MnAgAl₄ (I4/mmm) / optB88-vdW / magnetic moment 0.18 μB/atom
Al₂AsSb (P4̄m2) / r2SCAN / formation enthalpy -0.41 eV per atom
Hf₂Sn₂S₃Se₅, 2D slab / HSE06 (remark: doubtful) / electron affinity 4.93 eV
In4Ga2PSb5 (P3m1) / PBEsol / mean atomic volume 31.0 A^3/atom
MgInNH2 (P-6m2) / rev-vdW-DF2 / formation enthalpy 0.47 eV per atom
Ni₃Pb₂ (R3̄m) / EAM (force field) / mean atomic volume 18.6 A^3/atom
In₄PbSi (R3m) / vdW-DF-cx / formation enthalpy 0.19 eV per atom
PbSnO₂ (P4mm) / LDA (remark: without LO-TO splitting) / highest optical phonon frequency at Γ 453 cm-1
6H-SiC (P63mc), started as P63mc / PBEsol (remark: doubtful: it includes the strain energy of another functional's geometry) / formation enthalpy -0.26 eV per atom; vs observed: formation enthalpy = -65.2 kJ/mol (6H, 298 K)
MgZnO₂ (C2/m), ε_[100] = -1.2%, uniaxial / rigid-ion Morse (force field) / mean atomic volume 9.2 A^3/atom
SbVS₄ (P6₃/mmc) / vdW-DF-C09 / electronic density of states near the Fermi level (within about 0.4 eV) 0.586 states/eV per atom / spin polarisation in the vicinity of the Fermi level 37.58 % / maximum atom-resolved spin moment 1.024 μB
PbZnS2 (R-3m) / LDA (remark: without LO-TO splitting) / highest optical phonon frequency at Γ 283 cm-1
K₂PbF₆ (Fm3̄m) / r2SCAN / mean atomic volume 17.2 A^3/atom
TlGaSSe (P6̄m2) / rVV10 / formation enthalpy -0.36 eV per atom
chalcopyrite ZnSnP₂ (I4̄2d), ε_[001] = +3%, uniaxial / PBEsol / mean strain normal to the load axis -0.961 %
Li3Ni3AgO8 (R-3m), +1% biaxial strain in the (0001) plane / PBEsol / ε⊥ (normal to the (0001) plane) -0.768 %